First-principles data

According to hybrid DFT (HSE06), NiO₂F(110) in C222₁, no. 20 (thickness t = 7.9 Å) (remark: doubtful: the run may have ended in a false, metastable or unconverged electronic or spin state) has a work function φ of 5.37 eV.
At the DFT (PBEsol) level, InGaO₂(101̄0) in R3̄m, no. 166 (thickness t = 3.5 Å) shows a surface energy of 1.11 J/m².
According to r²SCAN+SOC, selenium-site tellurium (Te_Se) (3-fold site) in LaZr₄Se₈ in R3̄m, no. 166 (1 out of 16) (remark: doubtful: it includes the strain energy of another functional's geometry) has a ΔE_sub of 0.83 eV.
At the hybrid DFT (HSE06) level, a (110)-oriented film of Hf₃RuPd₂ (with a thickness of about 9 Å) shows a work function φ of 4.02 eV.
At the PBEsol+D3 level, the (100) surface of AgHg2AlSe4 in I-42m (12.0 Å film) (remark: doubtful: it includes the strain energy of another functional's geometry) shows a surface energy of 0.57 J/m².
According to DFT (r2SCAN), the (001) surface of Nb10Mo in C2/m (6.2 Å film) has a work function φ of 3.63 eV.
At the DFT (r2SCAN) level, a (100) film of CrB (about 9 Å thick) shows a work function φ of 4.55 eV.
At the DFT (r2SCAN) level, polar orthorhombic ZrO₂(110) (thickness t = 10.9 Å) shows a valence band maximum below the vacuum level of 5.88 eV.
At the r²SCAN+rVV10 level, a neutral S vacancy (next to 1 Ag and 3 Ni) in Ni6AgS8 in R-3 (30-atom cell, from the pure elements) (remark: doubtful: it includes the strain energy of another functional's geometry) shows a ΔEf of 1.42 eV.
According to r²SCAN+D3(BJ)+SOC, RhCu₂Zn₅ in C2/m, no. 12 has an electronic density of states near the Fermi level (within about 0.4 eV) of 0.272 states/eV per atom.
At the DFT (r2SCAN) level, a neutral lithium-site vacancy (V_Li) in NaLiTa₂S₄ in P3̄m1, no. 164 (72-atom simulation cell) shows an average outward movement of the atoms coordinating the defect site of 0.000 Å and a maximum atomic displacement in the host lattice of 0.077 Å.
According to AM05, Mg₄RhNi in I422, no. 97 has an electronic density of states near the Fermi level (within about 0.4 eV) of 0.466 states/eV per atom.
According to DFT (PBEsol), neutral rhodium on the silicon site (Rh_Si) in ScRh₂Si in I4/mmm, no. 139 (32-atom simulation cell) has an electronic density of states near the Fermi level (within about 0.4 eV) of 0.323 states/eV per atom.
At the PET-OMat-S (machine-learned potential) level, AgRh5Co6Al4 in Cm shows a mean atomic volume of 13.1 Å3/atom.
According to rVV10, neutral tungsten on the selenium site (W_Se) (site 1 of 4) in TaW₃Se₈ in Imm2, no. 44 (24-atom simulation cell) has an electronic density of states near the Fermi level (within about 0.4 eV) of 0.131 states/eV per atom.
According to hybrid DFT (HSE06), the (100) surface of LaNiGe3 in I4mm (8.7 Å film) has a calculated energy gap of 0.00 eV.